First-principles data

formula  case  functional  remark  ΔE_B(Ga 1s, initial state) with respect to the pristine-film Ga average [eV]  Ga 1s BE shift (initial state only, same atom, defective minus pristine) [eV]
amorphous Ga2O3  Ga atom (bonded to 5 O; to 4 O without the defect; 3.72 Å from the defect) at an O vacancy holding one H (charge +1; as H on metal; the missing O was bonded to 3 Ga; nearest metals Ga at 1.7 Å, Ga at 2.1 Å, Ga at 2.3 Å, Ga at 3.3 Å and Ga at 3.3 Å)  r2SCAN  not checked against measurements; a learned potential made the glass; without the cell's charged background, about 0.2 eV higher per unit of positive charge; with the core hole its sign may differ  0.14  -0.01
amorphous In-Ga-Zn oxide (In:Ga:Zn = 1:4:1)  Ga atom (bonded to 4 O; 2.74 Å from the defect) at interstitial H (charge -1; as H on metal; nearest metals Ga at 1.7 Å, Ga at 1.8 Å, Ga at 2.7 Å, Ga at 2.9 Å and Zn at 3.2 Å)  r2SCAN  not checked against measurements; a learned potential made the glass; usually not the lowest form at this charge; without the cell's charged background, about 0.2 eV higher per unit of positive charge; with the core hole its sign may differ  -0.26  -0.11
amorphous indium-gallium oxide (1:5 In:Ga)  Ga atom (bonded to 5 O; 3.38 Å from the defect) at interstitial H (charge -1; as a hydroxyl; nearest metals Ga at 2.4 Å, Ga at 2.5 Å, In at 2.6 Å, Ga at 3.0 Å and Ga at 3.1 Å)  r2SCAN  not checked against measurements; a learned potential made the glass; metals trap two of the electrons, and in HSE06 such forms are almost never as stable as charge +1; without the cell's charged background, about 0.2 eV higher per unit of positive charge; with the core hole its sign may differ  -0.22  0.02
amorphous gallium-zinc oxide (1:1 Ga:Zn)  Ga atom (bonded to 4 O; 3.86 Å from the defect) at an O vacancy holding one H (charge +1; as H on metal; the missing O was bonded to 2 Ga and 2 Zn; nearest metals Ga at 1.8 Å, Ga at 2.1 Å, Zn at 2.4 Å, Zn at 2.4 Å and Zn at 3.5 Å)  r2SCAN  not checked against measurements; a learned potential made the glass; without the cell's charged background, about 0.2 eV higher per unit of positive charge; with the core hole its sign may differ  0.10  0.14
amorphous gallium-zinc oxide (2:1 Ga:Zn)  Ga atom (bonded to 4 O; 3.72 Å from the defect) at interstitial H (charge +1; as a hydroxyl; nearest metals Ga at 2.2 Å, Ga at 2.4 Å, Ga at 2.6 Å, Ga at 3.1 Å and Zn at 3.3 Å)  r2SCAN  not checked against measurements; a learned potential made the glass; without the cell's charged background, about 0.2 eV higher per unit of positive charge; with the core hole its sign may differ  0.06  -0.07